monoclinic ordered Cd0.5Zn0.5Te in Cm, Te monovacancy (VTe), at (0.44, 0, 0.79), Wyckoff 2a
functional: DD-RSH-CAM
ε(+2/0) − Ev: 0.79 eV
Ec − ε(+2/0): 1.47 eV
ε(0/-2) − Ev: 1.87 eV
Ec − ε(0/-2): 0.39 eV

CdZn7Se8 in F-43m, Li on Cd's site
functional: HSE06
ε(0/-1) − Ev: 0.12 eV
Ec − ε(0/-1): 2.09 eV

hexagonal barium titanate(10-10) surface in P63/mmc, outermost layer a half layer of Ba2O2, subsurface 2 O, from the bulk band edges
functional: r2SCAN
electron affinity (EA): 2.1 eV
experimental value: BaTiO3 (phase not stated): electron affinity = 3.82 eV (conduction band minimum relative to vacuum)

In6MoO12 in R-3, C on O's site, site 18f at 0.02 0.18 0.88
functional: r2SCAN with HSE06 band edges
ε(+4/+3) − Ev: 2.84 eV
Ec − ε(+4/+3): 0.83 eV

Y3GaN in Pm-3m, (100) surface, ending in YGa over Y2N
functional: r2SCAN
work function φ: 2.8 eV

RbYbSb in P4/nmm, neutral Yb vacancy, Yb-rich
functional: r2SCAN+rVV10
remark: may be in an excited spin state
formation energy E_f: 1.4 eV

tetragonal Sr2Pb2EuCu3O8(101) surface in P4/mmm, outermost layer a half layer of Eu, subsurface PbO
functional: r2SCAN
γ_surf: 0.9 J/m2

orthorhombic SrCo2GeN(100) surface in Cmcm, outermost layer SrCo2GeN, subsurface SrCo2GeN
functional: r2SCAN
vertical relaxation of surface strontium (negative towards the centre of the slab): 0.07 Å
vertical relaxation of surface cobalt (negative towards the centre of the slab): -0.20 Å
vertical relaxation of surface germanium (negative towards the centre of the slab): -0.01 Å
vertical relaxation of surface nitrogen (negative towards the centre of the slab): -0.07 Å

monoclinic Mg2HgSe3 in Cc, Al-for-Mg substitution (AlMg), at (0, 0.08, 0), Wyckoff 4a
functional: r2SCAN+rVV10 with HSE06 band edges
ε(+1/0) − Ev: 2.17 eV
Ec − ε(+1/0): 0.03 eV

cubic ordered Mg0.75Zn0.25O in Pm-3m, Zn self-interstitial (Zn_i)
functional: r2SCAN with HSE06 band edges
remark: further charges may be stable
number of unpaired electrons (q = +2): 0.00
number of unpaired electrons (q = +1): 1
number of unpaired electrons (q = 0): 0.00

trigonal Li3SmSb2 in P-3m1, Sb monovacancy (VSb), in the growth regime where the defect forms most readily
functional: r2SCAN with HSE06 band edges
remark: further charges may be stable
formation energy at the VBM for charge state +2: 1.12 eV
formation energy at the VBM for charge state +1: 0.65 eV
formation energy at the VBM for charge state 0: 0.72 eV

α-quartz germanium dioxide in P3121, Y-N pair (YGe–NO)
functional: HSE06
remark: N_O–Y_Ge can rearrange into a lower defect; the host may rearrange around N_O–Y_Ge(+2); the host may rearrange around N_O(+2); Y_Ge can rearrange into a lower defect
association energy (energy cost of separating the pair) for (N_O–Y_Ge)•• formed from N_O•• + Y_Ge×: 3.47 eV

monoclinic HfO2 in P21/c, La on Hf's site
functional: HSE06
total magnetization for charge state q = 0: 1 μB
total magnetization for charge state q = -1: 0 μB

triclinic Ba3Nb2O2(PO4)4 in P-1, N-for-O substitution (NO), most favourable growth environment for this defect, position 2i, (x, y, z) = (0.05, 0.19, 0.22)
functional: r2SCAN with HSE06 band edges
defect formation energy at mid-gap: 2.16 eV

monoclinic VSbS4 in C2/m, neutral Sb monovacancy (v_Sb), under antimony-rich conditions
functional: r2SCAN+rVV10
formation energy before relaxation: 4.81 eV
change in net magnetisation: 1 μB

okayamalite (Ca2SiB2O7), Si monovacancy (VSi), in the growth regime where the defect forms most readily
functional: r2SCAN with HSE06 band edges
remark: further charges may be stable
defect formation energy at mid-gap: 3.21 eV